First-principles data

Q: What does PBEsol on r²SCAN+rVV10 geometries give for a free-standing (101) film of 6 cation layers cut from tetragonal (P42/nmc) ZrO2 (indexed on a 3.6 × 3.6 × 5.2 Å cell, bare, doped with 2 Y for Zr and 1 O vacancy per 45 Å² cell, dopants in the second cation layer) (remark: not checked against measurements)?
A: The solution energy relative to bixbyite Y2O3 and monoclinic ZrO2 is -0.573 eV per Y and the E_vac offset change vs. undoped film (dopant-side face − far face) is -0.95 eV.

Q: What does one-shot HSE06 on r²SCAN+rVV10 orbitals and geometries give for a free-standing (-111) slab of monoclinic (P21/c) HfO2 with 6 cation layers (bare, doped with 1 Y for Hf and 1 interstitial H per 44 Å² cell, dopants in the outermost cation layer) (remark: not checked against measurements)?
A: The solution energy (taking up bixbyite Y2O3 and H2O and giving off monoclinic HfO2) is -1.620 eV per Y.